Simulation summary

scheelite-type silver perrhenate | HSE06, on the structure from r2SCAN+rVV10, of the electrons alone, at long wavelengths | HSE06 refractive index: 2.016 | birefringence at the HSE06 level: 0.003
LaRhCd3 (space group P21/m) | r2SCAN | bulk modulus K: 66 GPa
chalcopyrite copper gallium telluride (space group No. 122), temperature: 600, bands: hse06, carriers: holes, doping: 19 | r2SCAN's bands fitted to HSE06's (without spin-orbit coupling) | input band gap at the HSE06 level: 1.33 eV
α-bismuth tantalate | r2SCANh (remark: without LO-TO splitting) | highest-frequency Γ mode without LO–TO splitting: 918 cm^-1